Formula	Symmetry	Case	Functional	Remark	Result
Li4Cu2SbAsS8	P-4	(112) surface	r2SCAN meta-GGA	-	γ_surf 0.40 J m⁻²
Cu7CoW8O32	P1, triclinic	-	r2SCAN meta-GGA	-	magnetization M 0.00 μB/atom
Sr4La12Ni16Sn29Sb3	Cmm2, orthorhombic	(001) surface, slab: large	r2SCAN meta-GGA	-	H adsorption energy (r2SCAN) -0.20 eV; ΔE_ads(CO) at the r²SCAN level -0.47 eV; r²SCAN adsorption energy difference ΔE_H − ΔE_CO 0.27 eV
Ga8Ge	Fmmm	-	r2SCAN+rVV10	-	crystal density 6.51 g/cm3; E_hull (compound itself excluded from the hull) 123 meV/atom; crystal binding energy relative to isolated atoms 3.02 eV/atom; N(EF) 0.39 per eV per atom
spinel Y2MgTe4	-	-	r2SCAN+rVV10	-	crystal density 4.86 g/cm3; E_hull (compound itself excluded from the hull) 11 meV/atom; crystal binding energy relative to isolated atoms 4.40 eV/atom
α-thorium diphosphate	-	-	HSE06 hybrid DFT	-	calculated smallest direct gap 7.40 eV; calculated band gap with SOC 7.34 eV
Sm2Mg2NiCuBi4	Pmm2, orthorhombic	(001) surface	RPBE	relaxed again to a volume 13% larger than its try's	energy of hydrogen adsorption with the revised Perdew–Burke–Ernzerhof (RPBE) functional 0.32 eV
BiV3O9	P21	-	r2SCAN meta-GGA	-	crystal density 4.05 g/cm3; E_hull (compound itself excluded from the hull) 31 meV/atom; crystal binding energy relative to isolated atoms 5.50 eV/atom
B6Sb	P-3m1, trigonal	-	r2SCAN meta-GGA	-	elastic shear modulus 32 GPa; Young's modulus of elasticity 76 GPa
AgCuIn2Te2Se2	C2, monoclinic	-	the study of doping limits (r2SCAN+rVV10, against HSE06's band edges)	-	E_CBM − E_pin for n-type doping 0.09 eV; p-type Fermi-level pinning energy above the valence-band maximum -0.09 eV
RbYHf2O6	P2_1/m, monoclinic	-	r2SCAN+rVV10	-	magnetization M 0.00 μB/atom
ZrCo4Zn	F-43m, cubic	-	r2SCAN meta-GGA	-	magnetization M 0.94 μB/atom